DFT results

Calculations on GeSeS in #25 with r²SCAN+SOC (remark: The undoped crystal's own electrons and holes change the coefficient by 10 μV/K or more up to 10¹⁸ per cm³ at 300 K, up to 10¹⁹ at 600 K and up to 10²⁰ at 900 K, and the second set's often at heavier doping and lower temperature too. Those values, of which some even have their sign reversed, hang on the gap, and on giving electrons and holes the same relaxation time. r2SCAN usually makes a gap too narrow. HSE06 gives these bands a gap of 0.92 eV) yield a Seebeck coefficient S_c of the undoped material at 300 K of -602 uV/K, a Seebeck coefficient S_c of the undoped material at 600 K of -399 uV/K and a Seebeck coefficient S_c of the undoped material at 900 K of -347 uV/K.
Calculations on CdSnGeAsP in #1 with r²SCAN+SOC (remark: The undoped crystal's own electrons and holes change the coefficient by 10 μV/K or more up to 10²⁰ per cm³ at 300 K, up to 10²⁰ at 600 K and up to 10²⁰ at 900 K, and the second set's often at heavier doping and lower temperature too. Those values, of which some even have their sign reversed, hang on the overlap, and on giving electrons and holes the same relaxation time. r2SCAN can close a real gap. HSE06 gives these bands a gap of 0.04 eV) yield a Seebeck coefficient along the maximum-conductivity direction at zero doping and T = 300 K of -4 uV/K, a Seebeck coefficient along the maximum-conductivity direction at zero doping and T = 600 K of -5 uV/K, a Seebeck coefficient along the maximum-conductivity direction at zero doping and T = 900 K of 3 uV/K, a Seebeck coefficient α without doping (second most conductive axis, T = 300 K) of -48 uV/K, a Seebeck coefficient α without doping (second most conductive axis, T = 600 K) of -78 uV/K and a Seebeck coefficient α without doping (second most conductive axis, T = 900 K) of -80 uV/K.